Simulation summary

Calculations on cubic Ru2AlGe in Fm-3m with r²SCAN yield a Ru 4d orbital occupancy per atom of 7.6, an occupied Ru 4d band center relative to the Fermi level of -2.38 eV, an Al 3p orbital occupancy per atom of 1.9, an occupied Al 3p band center relative to the Fermi level of -4.29 eV, a Ge 4s orbital occupancy per atom of 1.1 and an occupied Ge 4s band center relative to the Fermi level of -10.04 eV.
Calculations on K3Zn2O4 in C2/c with r²SCAN yield an average atomic basin volume of potassium from Bader analysis of 18.8 Å³, an average atomic basin volume of zinc from Bader analysis of 10.8 Å³ and an average atomic basin volume of oxygen from Bader analysis of 16.7 Å³.
With r²SCAN, we obtain for Sc3TaCo4 in Pmmm a total magnetic moment per atom of 0.28 μB per atom.
With r²SCAN+rVV10, we obtain for CsYZnTe2Se in Cmcm a band center ε_5s − E_VBM of occupied Te states of -10.45 eV, a Te 5p orbital occupancy per atom of 4.9, a band center ε_5p − E_VBM of occupied Te states of -1.70 eV, a Se 4p orbital occupancy per atom of 5.0 and a band center ε_4p − E_VBM of occupied Se states of -2.61 eV.